Calculated properties

According to optB88-vdW//rev-vdW-DF2, the Langmuir–Hinshelwood step TaBr$_{5}$* + Al* → TaBr$_{4}$* + AlBr* on Al-precovered (17.2 Al per nm²), Al-terminated Al$_{3}$Ta(110) (1.4 nm² cell) (remark: the same calculation in rev-vdW-DF2 missed its lab check on clean surfaces' barriers; the saddle has no imaginary mode on a rigid slab; the clean surface was searched harder than the layer) has an E$_{TS}$(covered) − E$_{TS}$(clean), both relative to the gas phase of 0.79 eV.
At the optB88-vdW//rev-vdW-DF2 level, N$_{2}$O on (111)-oriented rhodium with a preadsorbed MeCp density of 1.9 × 10¹⁴ cm⁻² (1.57 nm² cell) (remark: the same calculation in rev-vdW-DF2 missed its lab check on clean surfaces; the clean surface's cell may differ in width) shows an E$_{ads}$ − E$_{ads}$(clean surface), positive if weaker of -0.35 eV.
At the HSE06 level, Hf on Al's site next to Hf on Al's site in wurtzite AlN (P63mc) (charge 0, spin 1, about Cs symmetry, nucleus: N with 3 Al at 1.84 to 1.88 Å and 1 Hf at 2.05 Å, 2.05 Å from the atom with the most spin, mean of 2 alike) (remark: the ground state is unsure) shows a ¹⁴N A-tensor eigenvalue of smallest magnitude of 3.47 MHz, an intermediate-magnitude principal value of the ¹⁴N hyperfine tensor of 3.61 MHz, a ¹⁴N hyperfine A-tensor eigenvalue with the largest absolute value of 6.49 MHz and a core-polarization correction to the ¹⁴N Fermi-contact hyperfine coupling of -0.60 MHz.
At the r2SCAN level, the C interstitial in hafnium nitride (Fm-3m) (most stable site, C takes a site of N and pushes that atom out, C next to 6 Hf and 1 N, host N displaced off the lattice sites) shows a net Bader charge of carbon of -1.98 e and a C Bader volume of 12.2 Å³.
At the ωB97M-V/C-PCM//B3LYP-D4 level, the aqueous reaction Si(NH2)3(OSi(OH)3) + H3PO4 → Si(OH)(NH2)3 + Si(OH)3(OP(O)(OH)2) (undissociated molecules at 1 mol/L in pure water, no explicit solvent) (remark: checked against only a few measurements) shows a ΔG of reaction (25 °C) of 11.0 kJ mol⁻¹.
According to r2SCAN, a Ti dopant on a Hf site paired with the Li interstitial in monoclinic hafnium oxide (P2$_{1}$/c) (net spin 1 μB at charge +2 and 0 μB at charge +1) (remark: the same atoms are lower as another defect; one charge would lose its carrier to a band) has a total mass-weighted distortion ΔQ (+2/+1) of 2.92 amu^½ Å and a maximum displacement of any atom between the q = +2 and q = +1 geometries of 0.25 Å.
At the r2SCAN with HSE06 band edges level, Sr on Al's site in Al8SbAs7 (F-43m) (an ordered alloy, on the 16e site with 4 As neighbours at a mean 2.48 Å, with the pure elements as reservoirs) (remark: not converged with the cell's size; not checked against measurements) shows a formation energy with the Fermi level at midgap of 0.76 eV and a most stable charge state with the Fermi level at midgap of -1 e.
According to DD-r2SCAN, an Au dopant on a Zr site in monoclinic zirconia (net spin 1 μB at charge -2 and 0 μB at charge -3, in a metastable form at charge -2) (remark: it has rearranged away from the named sites; other motions may carry the capture; one vibration describes it poorly; such barriers missed their lab check, and real ones can be far lower) has an electron capture barrier from Marcus theory (initial charge state -2) of 0.13 eV.
At the DD-PBE0 on HSE06 geometries level, a Nb dopant on a Sn site paired with a Zn dopant on a Sn site in rutile tin dioxide (charge +1, spin 1, about C1 symmetry, nucleus: O with 2 Sn at 2.20 to 2.21 Å and 1 Zn at 2.22 Å, 2.88 Å from the atom with the most spin) shows a Fermi contact hyperfine coupling a$_{iso}$ of ¹⁷O of -25.1 MHz, an anisotropic part b of the ¹⁷O hyperfine interaction (A∥ = a$_{iso}$ + 2b) of -66.7 MHz, an electric quadrupole interaction constant eQV_zz/h of O-17 of -13.7 MHz and a net unpaired spin inside the atomic Voronoi polyhedron of 0.930 electrons.
At the r2SCAN molecular dynamics level, the recoil ejection of Si from the surface of initially bare β-Si3N4(10-10), then modified (2 N replaced by 3 O: 3.0 per nm²) (kick along the outward normal to the Si atom, which has 1 Si-N and 3 Si-O bonds to the surface and lies 1.04 Å below the highest atom, 1.32 nm² cell at 0 K, one trajectory after a recoil of 22.08 eV) shows a peak magnitude of the restoring force acting on the Si recoil of 10.42 eV/Å, a height gained by the silicon atom at the force maximum of 0.63 Å, an angle between the flight direction and the surface normal as the Si comes clear of 25 deg, an E$_{kin}$,∥(Si) on clearing the surface of 0.33 eV, an E$_{k}$(slab) when the Si gets clear of the surface of 3.92 eV and a greatest atomic displacement in the substrate at the instant the recoiling Si escapes of 2.15 Å.
At the PBEsol ΔSCF on r2SCAN geometries level, a N dopant on a P site paired with a Si dopant on an In site in cubic indium phosphide (F-43m) (charge +1, atom: P with 1 Si at 2.34 Å and 3 In at 2.61 to 2.66 Å, 2.3 Å from the defect) (remark: such values missed their lab check, which had only other elements; one k-point can split like atoms by about 0.3 eV) shows a P 2p core-level shift relative to the perfect crystal of 0.53 eV.
At the r2SCAN+rVV10 level, the band of the C-O stretch of O bonded to C and Ru (the lower in wavenumber of 2 such; one mode per cell) at the reacting site before the step W(CO)5* → W(CO)4* + CO* (earlier: W(CO)6 dissociates at its bond to CO) on bare Ru(0001) (1.0 nm² cell) (remark: such values missed their lab check in r2SCAN+rVV10) shows a ν̃_harm of 1518 1/cm.
At the harmonic transition-state theory on RPBE//rev-vdW-DF2 level, the reaction Al(EtCp)(CH3)* → Al(CH3)* + (EtCp)* on Al-terminated NiAl(100) (remark: an adsorbate's ring lies on the surface, and has nearly left its metal) shows a log10(k$_{1}$/s⁻¹), forward step, T = 200 °C of 10.5, a log10(k$_{1}$/s⁻¹), forward step, T = 300 °C of 11.1 and a log10(k$_{1}$/s⁻¹), forward step, T = 400 °C of 11.5.
According to HSE06 at r2SCAN's lattice, a P dopant on a Si site paired with a Sn dopant on a Si site in α-quartz silica (charge 0, C1 symmetry) has an average P–O bond length over 4 bonds to the defect P of 1.530 Å.
At the HSE06 on r2SCAN+rVV10 geometries level, HfO$_{2}$:Mg (Pca2₁, 3.12% cation-site substitution, 1.56% of O sites vacant for charge balance) ((001) film at +2% biaxial strain, one quasi-random Hf31MgO63 cell, uniform polarization reversal with oxygen crossing the cation planes, through Pbcm) shows a theoretical bandgap (at the transition state) of 4.86 eV.
According to LAK on r2SCAN geometries, an H atom (of a hydroxyl; nearest O at 0.998 and 1.69 Å; its O has Ga at 1.92 Å (which has 4 O), In at 2.17 Å (6 O), In at 2.46 Å (6 O)) at interstitial H (charge +1; as a hydroxyl; nearest metals Ga at 2.5 Å, In at 2.6 Å, Ga at 2.6 Å, In at 2.7 Å and In at 2.8 Å) in amorphous In-Ga-Zn oxide (In:Ga:Zn = 3:2:1) (remark: such values missed their lab check, which had only other elements; a learned potential made the glass) has a ²H quadrupolar coupling constant (C_Q) of 0.192 MHz and an EFG tensor asymmetry of 0.04.
According to r2SCAN, interstitial In in amorphous LaAlO$_{3}$ (charge +2, Fermi level at mid-gap, mean over cells' lowest sites) (remark: not checked against measurements; a learned potential made the glass) has a solution energy relative to bulk In of 1.50 eV and a solution energy relative to a free In atom of -0.90 eV.
At the r2SCAN level, Mg diffusion along the coincidence interface of Cu(111) with Ti(0001) (matched at 4:3 surface cells, rotated by 30°, Ti strained by -0.6% and -0.6%) (remark: this method missed its lab check; an idealized interface; may depend on the cell's width) shows an E$_{m}$ of the Mg interstitial/interstitialcy along [-101] of 1.26 eV and an E$_{m}$ of the Mg interstitial/interstitialcy along [1-21] of 1.26 eV.
According to r2SCAN on HSE06 geometries, antisite N on the O sublattice paired with antisite O on the N sublattice in disilicon dinitride oxide (Cmc2$_{1}$) (charge -1, spin 1/2, about C1 symmetry, nucleus: N with 2 Si at 1.61 to 1.62 Å, part of the defect, 4.41 Å from the atom with the most spin) (remark: this charge is never the stable one; in a test radical the isotropic part was over 25% off the all-electron value) has a ¹⁴N Fermi contact hyperfine constant of 0.08 MHz and a ¹⁴N anisotropic hyperfine constant b (A∥ = a + 2b) of 0.16 MHz.
According to r2SCAN, a Ga atom (bonded to 4 O; 3.04 Å from the defect) at an O vacancy (charge +2; the missing O was bonded to 2 Ga and 1 Zn; nearest metals Ga at 2.2 Å, Zn at 2.5 Å, Ga at 2.9 Å, Ga at 3.0 Å and Ga at 3.2 Å) in amorphous In-Ga-Zn-O (In:Ga:Zn = 1:4:1) (remark: such values missed their lab check; a learned potential made the glass; includes a lasting rearrangement of the glass) has a C_Q(⁷¹Ga) of -8.7 MHz and an EFG tensor asymmetry of 0.37.
At the rev-vdW-DF2 level, a single Na adatom on Si(100)-(2×1), with one OH and one H on each dimer, and every OH on the same side of the row (remark: the same calculation in r2SCAN+rVV10 missed its lab check on metal adatoms) shows an E$_{ad}$, free-atom reference (negative for exothermic adsorption) of -1.640 eV.
At the harmonic transition-state theory on optB88-vdW//rev-vdW-DF2 level, N$_{2}$O* → N$_{2}$* + O* on EtCp-precovered Mo(110) (2.3 EtCp/nm²) (1.75 nm² cell) (remark: the same calculation in rev-vdW-DF2 missed its lab check on clean surfaces' barriers) shows a log₁₀(k_−1/s⁻¹), reverse step, per site with θ = 1 for each reacting adsorbate, T = 300 °C of -10.5 and a log10 of the reactive uptake coefficient at 300 °C, excluding site blocking by the layer of 0.0.
At the PBE0-D3(BJ)/SMD//B3LYP-D4 with 12 explicit outer waters level, the reaction [Pb(C$_{4}$H$_{5}$O$_{6}$)(H$_{2}$O)$_{3}$]⁺ ⇌ [Pb(C$_{4}$H$_{4}$O$_{6}$)(H$_{2}$O)$_{2}$] + H$_{2}$O + H⁺ in aqueous solution (ligand, in any protonation state: L-tartrate) (remark: the same calculation in ωB97M-V/SMD missed its lab check; the method's mean absolute error on like measurements is 2.2 log units) shows a negative base-10 logarithm of the acid dissociation constant at 25 °C of -3.4.
At the RPBE//r2SCAN+rVV10 level, the reaction HI(g) → I(surface) + 1/2 H2(g) on initially bare Ir(100), after adsorbing 6.8 I per nm² (1.18 nm² cell) (remark: r2SCAN+rVV10 missed its lab check) shows a coverage-averaged reaction energy, 0 → this coverage of -1.15 eV.
At the HSE06 level, an interstitial C atom close to the interface between SiO$_{2}$ and 4H-SiC(1-100) (1.2 Å into the amorphous SiO2 from interface 2, bonded to 1 C + 3 Si at charge +2, bonded to 4 Si at charge -2) (remark: one site in one model; one charge is only metastable; includes a wider rearrangement of the stack; the defect moves or rebonds away from this site; this method missed its lab check; includes rebonding) shows a Franck–Condon level for -2 → -1 above the valence band top of 4H-SiC of 1.98 eV, an E$_{relax}$ after vertical transition (-2 → -1) of 1.19 eV and a mass-weighted distortion ΔQ (-1/-2) of 4.8 amu^½ Å.
At the r2SCAN-D4//ωB97X-D3(BJ) level, the reaction of RuCl4 with N2H4 to form Ru(NH2NH)Cl3 and HCl in the gas phase (remark: the same calculation in ωB97M-V missed its lab check on activation energies; the saddle lies below the separated products; a ground state's spin is unsure) shows a ΔH‡ (298 K, triplet path, vs. separated reactants) of -85.6 kJ mol⁻¹.
According to r2SCAN+rVV10, a free-standing (-111) film of 6 cation layers cut from monoclinic (P21/c) ZrO2 (bare, doped with 1 Nb for Zr and 1 N for O per 44 Å² cell, dopants in the second cation layer) (remark: not checked against measurements) has a dopant-induced mean bond-vector change of cation layer 1 (layers counted from the face near the dopants) of 0.07 Å, a dopant-induced mean bond-vector change of cation layer 2 (layers counted from the face near the dopants) of 0.10 Å, a dopant-induced mean bond-vector change of cation layer 3 (layers counted from the face near the dopants) of 0.04 Å, a dopant-induced mean bond-vector change of cation layer 4 (layers counted from the face near the dopants) of 0.02 Å, a dopant-induced mean bond-vector change of cation layer 5 (layers counted from the face near the dopants) of 0.01 Å and a dopant-induced mean bond-vector change of cation layer 6 (layers counted from the face near the dopants) of 0.01 Å.
At the PBEsol on r2SCAN geometries level, interstitial Zn in amorphous Ir$_{45}$Ta$_{55}$ (relaxed from the largest voids, mean over sites) (remark: the same calculation in r2SCAN missed its lab check; a learned potential made the glass; other atoms move most in some hops; single hops understate the barrier to diffusion) shows a min E$_{m}$ (single hop) of 1.37 eV.
At the LAK on r2SCAN geometries level, a Zn atom (bonded to 4 O at 1.89 to 2.14 Å) in amorphous In-Ga-Zn-O (In:Ga:Zn = 1:1:2) (defect-free, quenched sample 8) (remark: such values missed their lab check; a learned potential made the glass) shows a ⁶⁷Zn quadrupolar coupling constant C_Q of 28.0 MHz.
At the harmonic transition-state theory on optB88-vdW//rev-vdW-DF2 level, the reaction Al(CH$_{3}$)$_{3}$* → Al(CH$_{3}$)$_{2}$* + CH$_{3}$* on Al/Co-terminated CoAl(110) precovered with 3.3 PF$_{3}$ per nm² (0.91 nm² cell) (remark: the same calculation in rev-vdW-DF2 missed its lab check on clean surfaces' barriers; it may split as it lands; no saddle, as the path falls straight to the products; DFT didn't follow the whole path) shows a log10(k$_{1}$/s⁻¹), forward step, T = 200 °C of 11.9, a log10(k$_{1}$/s⁻¹), forward step, T = 300 °C of 12.1 and a log10(k$_{1}$/s⁻¹), forward step, T = 400 °C of 12.2.
At the DD-PBE0 on HSE06 geometries level, a Be dopant on a Ga site paired with an O monovacancy in beta-gallium oxide (C2/m) (charge 0, spin 1/2, on the Ga site with 4 O at a mean 1.84 Å and the O site with 3 Ga at a mean 1.91 Å, about Cs symmetry, nucleus: O with 4 Ga at 1.87 to 2.11 Å, 2.01 Å from the atom with the most spin, mean of 2 alike) (remark: this charge is never the stable one) shows a Fermi contact hyperfine coupling a$_{iso}$ of ¹⁷O of -50.9 MHz, an anisotropic part b of the ¹⁷O hyperfine interaction (A∥ = a$_{iso}$ + 2b) of -4.85 MHz, an electric quadrupole interaction constant eQV_zz/h of O-17 of -2.21 MHz and a net unpaired spin inside the atomic Voronoi polyhedron of 0.042 electrons.
According to rev-vdW-DF2, subsurface interstitial N under the Si/Ti-terminated C54-TiSi2(131) surface (axes a < b < c, the most weakly bound atom of an adsorbed layer of 5.4 N atoms/nm² (4 per cell), with the others left on the surface, most stable site up to 2.15 Å deep) (remark: metastable, as a structure with a displaced host atom lies lower) has a N vibrational frequency (lowest of three modes, frozen lattice) of 322 1/cm, a frequency ν of the second stiffest of the three localized N modes with the host held fixed of 495 1/cm and a N local vibrational mode (LVM) frequency, highest of three, host frozen of 667 1/cm.